Calculated properties

Mo self-diffusion along the coincidence interface of Mo(110) with Si-terminated 3C-SiC(111), 6:5 supercell match, relative rotation 19.5°, with the strain (2.3% and 0.2%) applied to SiC by RPBE (remark: the same calculation in r2SCAN missed its lab check; an idealized interface) → E_m^vac along [1̄11] for Mo 1.45 eV, E_m^vac along [11̄2] for Mo 1.87 eV, Mo self-interstitial migration energy along [1̄11] 0.42 eV, Mo self-interstitial migration energy along [11̄2] 0.54 eV